First-principles data

crystal; symmetry; case; method; remark; result
MnBr2⁺ formation from gas-phase MnBr3 (e⁻ + MnBr3 → MnBr2⁺ + Br + 2e⁻); -; -; CCSD(T)//ωB97X-D3(BJ); not checked against measurements; reaction threshold energy from thermochemistry at 0 K 11.39 eV
amorphous InGaZnO4 (a-InGaZnO4); -; "O atom (neighbours Ga at 1.89 Å (which has 4 O), Ga at 1.91 Å (4 O), Zn at 2.08 Å (4 O), Zn at 2.14 Å (4 O); 2.8 Å from the defect) at an O vacancy (charge 0; the missing O was bonded to 2 Ga and 1 Zn; nearest metals Ga at 1.3 Å, Zn at 1.9 Å, Ga at 2.5 Å, Ga at 3.1 Å and Zn at 3.4 Å), broadening = 1 eV, energy calibrated to expt. ZnO peak"; r2SCAN with half a core hole; "not checked against measurements; a learned potential made the glass"; "maximum cross-section σ_max of the 1st of 2 O K-edge absorption peaks 1.53 Mb; O K-edge XAS peak cross-section (peak 2 of 2) 0.52 Mb"
gas-phase reaction Zr(OiPr)4 + H2S → Zr(OiPr)3(SH) + iPrOH; -; -; ωB97M(2)//PBE0-D3(BJ); not checked against measurements; reaction enthalpy at 298 K 37.1 kJ/mol
reaction cyclo[C(CH3)(SiI)CHCHCHCH]* → (MeCp)* + SiI* on Si-terminated ZrSi2(021) (axes c < a < b); -; -; optB88-vdW//rev-vdW-DF2; the same calculation in rev-vdW-DF2 missed its lab check; activation energy from the adsorbed reactant 0.18 eV
CH3CH2C(O)CHCHCHCH adsorbed on Ru(0001); -; -; optB88-vdW//rev-vdW-DF2; the same calculation in rev-vdW-DF2 missed its lab check; formation energy w.r.t. CH4(g) + H2O(g) + H2(g) 4.91 eV
gas-phase dissociative ionization e⁻ + Htfac → CH3C(O)CHCCF3⁺ (as loosely held pieces) + OH + 2 e⁻; -; parent molecule: trifluoroacetylacetone (enol); PBE0-D3(BJ)//ωB97X-D3(BJ); -; reaction threshold energy from thermochemistry at 0 K 13.06 eV
Si2H6/MoSi2(10-11) (hexagonal phase, Si termination); -; -; optB88-vdW//rev-vdW-DF2; the same calculation in rev-vdW-DF2 missed its lab check on binding energies; "ΔG_ads (harmonic approximation, 200 °C, 10 Pa) 0.60 eV; ΔG_ads (harmonic approximation, 300 °C, 10 Pa) 0.81 eV; ΔG_ads (harmonic approximation, 400 °C, 10 Pa) 1.01 eV"
unmodified WO3(001) in the monoclinic phase; -; ordered monolayer of the carboxylic acid C7H6O2 (R-COOH → RCOO* + H*, R = phenyl, H* on a surface anion), 3.69 × 10¹⁴ molecules/cm², 2 per cell; r2SCAN+rVV10 on rev-vdW-DF2 geometries; "this kind of calculation missed its lab check; such changes were mostly too negative; protons moved, so the layer isn't quite the equation's product"; ΔWF upon coating (vacuum-level offset, band bending not included) -2.39 eV
amorphous oxide with a metal composition of In:Ga:Zn = 5:1:6; -; "O atom (bonded to 2 In and 1 Zn; 2.67 Å from the defect) at interstitial H (charge -1; as H on metal; nearest metals In at 1.8 Å, Zn at 2.2 Å, Zn at 2.5 Å, Zn at 3.2 Å and In at 3.3 Å)"; LAK on r2SCAN geometries; "such values missed their lab check; a learned potential made the glass; usually not the lowest form at this charge"; ¹⁷O quadrupolar coupling constant C_Q 4.08 MHz
rutile TiO2 with 1 Si for Ti in 8 formula units; -; (101) film clamped to the lattice of SnO2, space group P1; DD-PBE0 on r2SCAN+rVV10 geometries; not checked against measurements; theoretical bandgap 3.61 eV
monoclinic HfO2; P21/c; C on O's site, on the O site with 3 Hf neighbours at a mean 2.08 Å, net spin 1 μB at charge +1 and 0 μB at charge 0, in a metastable form at charge 0; HISS; "it has rearranged away from the named sites; one charge is never the lowest (negative U); the carrier changes its orbital on the way; such barriers missed their lab check, and real ones can be far lower"; "electron capture barrier E_b (classical, CCD, initial charge state q = +1) 0.49 eV; Marcus electron-capture barrier, q = +1 0.13 eV"
HCl adsorbed at the bare (10-10) face of β-Si3N4; -; undissociated, 0.76 molecules/nm²; r2SCAN+rVV10; at best metastable, as a reacted form is lower in r2SCAN+rVV10; "shortest adsorbate–surface Cl–Si distance 2.48 angstrom; largest Δr(Cl–H) upon adsorption 0.022 angstrom"